We ran r2SCAN with semicore states on an O atom (bonded to 1 Ga and 3 Zn at 1.89 to 2.11 Å) in amorphous 2:3:1 indium-gallium-zinc oxide (quenched structure 6, no defects) (remark: such values missed their lab check; a learned potential made the glass) and found that its oxygen-17 quadrupolar coupling C_Q is 2.67 MHz.
When an O vacancy in amorphous Sn-Zn oxide (Sn:Zn = 1:1) (mean over sites) is calculated with HSE06 (relaxed in HSE06) (remark: a learned potential made the glass; probably too shallow; leaves out levels buried in the valence band, so may be too shallow; some of its traps are shallow in r2SCAN, and may ionise in a larger cell), the occupied defect Kohn–Sham eigenvalue relative to the CBM, charge 0 is -1.38 eV.
We ran scalar-relativistic Hartree-Fock on a neutral Lu atom interacting with a neutral Re atom in vacuum (zero of energy at infinitely separated atoms, lowest electronic state obtained) (remark: not checked against measurements; lacks spin-orbit coupling, which matters here) and found that its two-body interaction energy at 1.8 Å separation is 7.549 eV, its two-body interaction energy at 2 Å separation is 3.483 eV and its two-body interaction energy at 2.2 Å separation is 1.566 eV.
We ran transition-state theory on ωB97M-V//r2SCAN+rVV10 with a CCSD(T) cluster correction on the etch step (*O)2SiF2 + H2O(g) → (*O)SiF2(OH) + *OH (H2O breaking the Si-O back bond; once the site has reacted with 2 HF) on bare α-quartz SiO2(0001), closed by siloxane bridges (periodic surface cell, 1.44 nm² in area) (remark: r2SCAN+rVV10 missed its lab check on barriers) and found that its log10 of the rate in s⁻¹ at which a free site reacts over the barrier with the gas at 1 Torr, 25 °C is -13.1, its log10 of the rate in s⁻¹ at which a free site reacts over the barrier with the gas at 1 Torr, 250 °C is -7.0, its log10 of the rate in s⁻¹ at which a free site reacts over the barrier with the gas at 1 Torr, 600 °C is -3.6, its log10 of the kinetic constant in s⁻¹ for the adsorbed molecule passing over the barrier at 25 °C is -8.2, its log10 of the kinetic constant in s⁻¹ for the adsorbed molecule passing over the barrier at 250 °C is -0.3 and its log10 of the kinetic constant in s⁻¹ for the adsorbed molecule passing over the barrier at 600 °C is 3.8.
We ran rev-vdW-DF2 on adsorbed CH<sub>3</sub>CHCH<sub>2</sub> on Al-terminated Ni<sub>2</sub>Al<sub>3</sub>(10-11) and found that its ΔZPE of adsorption is 0.01 eV, its net atoms-in-molecules (AIM) charge of the adsorbate is -1.35 e, its adsorption-induced work function change at a coverage of one adsorbate per 1.21 nm² is 0.19 eV and its maximum harmonic vibrational wavenumber of the adsorbate is 2963 1/cm.
When Sn on Sb's site in Al8SbAs7 in F-43m (an ordered alloy, with the pure elements as reservoirs) is calculated with hybrid DFT (HSE06) (remark: a lower state may be missing; not checked against measurements), the E<sub>form</sub> (E<sub>F</sub> at midgap) is 1.80 eV, the stable charge state q at midgap E<sub>F</sub> is -1 e, the formation energy (charge +1, Fermi level at VBM) is 1.87 eV, the formation energy (charge 0, Fermi level at VBM) is 1.90 eV and the formation energy (charge -1, Fermi level at VBM) is 2.64 eV.
We ran RPBE//r2SCAN+rVV10 on the reaction Zn(C2H5)2(g) → ZnC2H5* + C2H5* (dissociative adsorption; ZnC2H5 goes to the As atom and C2H5 to the In atom) at a threefold atom at the trench's edge and the dimer atom that it bears (bare In and bare As) on clean InAs(001)-β2(2×4) (2.96 nm² cell) (remark: not checked against measurements) and found that its adsorption energy before reaction (negative if bound) is 0.34 eV and its reaction energy relative to the separated reactants is -0.39 eV.
We ran r2SCAN+rVV10 on a single Ti adatom on Au(100) (remark: this method missed its lab check on barriers; the adatom is metastable, as it's lower once it enters or rearranges the surface; functionals disagree on its spin) and found that its E<sub>a</sub> for hopping along the fast-diffusion direction is 1.076 eV and its E<sub>a</sub> for exchange with a surface atom is 0.146 eV.
When the step RuF₅* + Al* → RuF₄* + AlF* on Ru(0001) with a preadsorbed Al coverage of 13.8 nm⁻² (supercell area of 1.02 nm²) is calculated with rev-vdW-DF2 (remark: this method missed its lab check on clean surfaces' barriers; the barrier may be too high, as the path starts above the reactants' lowest state; further bonds break past the saddle), the E<sub>TS</sub>(covered) − E<sub>TS</sub>(clean), both relative to the gas phase is -0.67 eV.
We ran optB88-vdW//rev-vdW-DF2 on the dissociation of adsorbed RuH<sub>2</sub> into adsorbed RuH and H on the Al/Ru-terminated RuAl(110) surface (remark: this method puts whole depositions too far uphill) and found that its reaction energy relative to isolated adsorbed species, without coadsorbate interactions is -0.22 eV.
When chlorine displaced off-center from the aluminum lattice site in trigonal Cu<sub>2</sub>Al<sub>3</sub> in #164 (Al sublattice, 2d sites) is calculated with DFT (PBEsol) (remark: not checked against measurements; a lower pair with a displaced host atom isn't counted; only metastable, as the same atoms are lower as a pair), the ΔE<sub>f</sub> relative to the most stable Cl site (Cu-rich limit set by E<sub>f</sub> = 0 for a native defect) is 0.11 eV.
When orthorhombic Pmc2₁ MgZnO<sub>2</sub> with Al at 1.3×10²¹ cm⁻³ on 6.25% of Zn sites (ordered alloy, periodic array of neutral dopants, at the undoped r2SCAN lattice, site symmetry m) is calculated with DFT (r2SCAN) (remark: not checked against measurements), the average distance from Al to its nearest neighbors is 1.793 Å, the shortest bond length around Al is 1.789 Å, the maximum nearest-neighbor (NN) distance d<sub>max</sub> of Al is 1.797 Å, the off-centre displacement of aluminum is 0.01 Å and the average nearest-neighbor distance of the replaced atom in the undoped crystal is 1.982 Å.
We ran r2SCAN+rVV10//rev-vdW-DF2 on the reaction Sc(MeCp)3* → Sc(cyclo[C(CH2)CHCHCHCH])(MeCp)2* + H* on Al/Sc-terminated Al3Sc(111) precovered with 3.4 C2H5 per nm² (slab area 2.03 × 10⁻¹⁴ cm² per cell) (remark: the same calculation in rev-vdW-DF2 missed its lab check on clean surfaces' barriers; the surface itself rearranges; the layer rearranges into a higher form than its reference, and a lower one may exist; any barrier to entering the layer is left out) and found that its transition-state energy relative to the gas-phase reactant is 0.42 eV.
When the reaction PtBr<sub>2</sub>(CO)<sub>2</sub>(g) + e⁻ → PtBr<sub>2</sub>(CO)⁻(g) + CO⁺(g) + e⁻ is calculated with CCSD(T)//ωB97X-D3(BJ) (remark: not checked against measurements), the thermodynamic threshold energy at 0 K is 12.47 eV.
We ran LAK on r2SCAN geometries on an In atom (with a share of the trapped electrons; neighbours O at 2.10, 2.25, 2.26 and 2.44 Å; nearest metal In at 3.04 Å; 1.68 Å from the defect) at an O vacancy (charge 0; the missing O was bonded to 4 In; nearest metals In at 1.7 Å, In at 2.3 Å, In at 2.6 Å, In at 2.7 Å and Ga at 2.9 Å) in amorphous In-Ga-O with In:Ga = 3:1 (remark: such values missed their lab check, which had only other elements; a learned potential made the glass; it may ionize in a larger cell; the sign means little, as η is near 1) and found that its ¹¹⁵In quadrupolar coupling constant C_Q is 222 MHz and its η<sub>Q</sub> is 0.78.
We ran ωB97X-D3(BJ) on the bimolecular gas-phase abstraction step CH<sub>3</sub> + Sn(CH<sub>3</sub>)<sub>4</sub> → CH<sub>4</sub> + Sn(CH<sub>2</sub>)(CH<sub>3</sub>)<sub>3</sub> and found that its entropy of activation at 298 K with respect to the free reactants (doublet channel, 1 bar standard state) is -104.9 J/(mol K) and its zero-point energy of the doublet transition state relative to the separated reactants is -2.6 kJ/mol.
When a hydroxyl's O at interstitial H (charge -1; with two electrons trapped on metals) in amorphous In-Ga-O with In:Ga = 1:1 is calculated with HSE06 ΔSCF on r2SCAN geometries (remark: a learned potential made the glass; without the cell's charged background, about 0.2 eV higher per unit of positive charge; some sites may ionize in a larger cell; some sites aren't minima in HSE06; most sites include a lasting rearrangement of the glass; most sites are probably less stable than at charge +1), the O 1s XPS binding energy shift from the oxygen average of the defect-free film, mean of the 7 sites coordinated to 1 In and 1 Ga is 0.88 eV.
When Y,Ta-codoped polar orthorhombic HfO<sub>2</sub> (Pca2₁) with 6.25% Y and 6.25% Ta on the cation sites (in-plane cell vectors of the polar phase's (001) plane scaled by +2% biaxial strain, own orientation of lowest energy, one special quasi-random Hf<sub>28</sub>Y<sub>2</sub>Ta<sub>2</sub>O<sub>64</sub> cell) is calculated with DFT-LDA (remark: not checked against measurements), the shortest cell edge in the pseudocubic setting is 4.923 Å, the second-longest pseudocubic lattice parameter is 5.089 Å and the largest pseudocubic lattice parameter is 5.292 Å.
We ran r2SCAN on HSE06 geometries on Zn on Si's site in zinc-blende SiGe in F-43m (an ordered alloy, charge 0, spin 1, about C3v symmetry, nucleus: Ge with 1 Zn at 2.37 Å and 3 Si at 2.39 Å, 3.99 Å from the atom with the most spin) (remark: probably depends on the cell's size; rough, as it's sensitive to the k-mesh; the isotropic part lacks core polarization) and found that its ⁷³Ge Fermi contact hyperfine interaction is 1.69 MHz and its ⁷³Ge axial hyperfine parameter b (defined by A∥ = a + 2b) is 0.34 MHz.
We ran r2SCAN on HSE06 geometries on a palladium atom occupying an aluminum lattice site (Pd<sub>Al</sub>) in wurtzite AlN in #186 (charge +2, spin 1/2, about Cs symmetry, nucleus: N with 3 Al at 1.90 to 1.95 Å and 1 Pd at 1.98 Å, 1.98 Å from the atom with the most spin, mean of 2 alike) and found that its C<sub>Q</sub>(¹⁴N) is 3.61 MHz and its net spin within the atom's Voronoi cell is 0.229 electrons.
We ran r2SCAN with half a core hole on an O atom (neighbours Zn at 1.89 Å (which has 4 O), In at 2.03 Å (5 O), In at 2.12 Å (5 O)) in amorphous 3:1:1 indium-gallium-zinc oxide (quenched sample no. 5, free of defects, convolved with a 1 eV broadening function, energies calibrated on the observed peak of ZnO) (remark: not checked against measurements; a learned potential made the glass) and found that its O K-edge XAS peak cross-section (1st of 4 peaks) is 0.60 Mb, its O K-edge XAS peak cross-section (peak 2 of 4) is 0.93 Mb, its O K-edge XANES intensity at the top of peak 3 of 4 (as a cross section) is 1.06 Mb and its O K-edge XAS peak cross-section (peak 4 of 4) is 0.76 Mb.
We ran hybrid DFT (HSE06) on an N dangling bond (backed by two Si) with added Cl near the interface of nitrided SiO2 on Si(001) (2.0 Å deep in a-SiO<sub>2</sub>, measured from interface 2) (remark: one site in one model; the site was built around H, so may be tight; a lower structure may be missing; not checked against measurements) and found that its ΔE<sub>pass</sub> (molecular Cl<sub>2</sub> reference, E<sub>F</sub> at Si midgap, negative if exothermic) is 0.69 eV and its ΔE<sub>rxn</sub> for passivation (HCl in, 1/2 H<sub>2</sub> out, E<sub>F</sub> at Si midgap, neg. = exothermic) is 1.67 eV.
When a complex of an yttrium atom occupying a hafnium lattice site and a fluorine atom occupying an oxygen lattice site (Y<sub>Hf</sub>–F<sub>O</sub>) in ordered Hf<sub>0.5</sub>Zr<sub>0.5</sub>O<sub>2</sub> in #7 (ordered alloy, lowest-energy configuration for each charge state) is calculated with hybrid DFT (HSE06) (remark: not checked against measurements), the relaxation volume ΔV<sub>rel</sub> of the 0 charge state is 6.8 Å^3, the slope of the defect formation energy versus biaxial strain in the (001) plane (tensile positive) for charge state 0 is -114 meV/% and the slope of defect formation energy vs. axial tensile strain, uniaxial stress in the [100] direction, q = 0 is -38 meV/%.
We ran DFT (r2SCAN) on substitutional W on Ni sites at the (101) twin boundary of MnP-type NiSi (replacing the most tightly squeezed nickel atom, one solute atom for every 1.01 nm²) (remark: not checked against measurements) and found that its segregation energy from substitutional solution in the NiSi bulk (negative when the solute is bound) is 0.85 eV.